Calculated properties

According to r2SCAN molecular dynamics, the recoil ejection of HfCl2 from the surface of monoclinic HfO2(-111), initially bare, with O replaced by 2 Cl at 5.3 per nm² (whole HfCl2 group kicked away from the surface along its normal, ligands shared with neighbours included, 4 Hf-O and 2 Cl-Hf surface bonds, Hf 5.73 Å below the topmost atom, 1.31 nm² slab cell at 0 K) (remark: not checked against measurements) has an estimated asymptotic outward kinetic energy of HfCl2O for an initial recoil energy of 25.72 eV of 7.05 eV.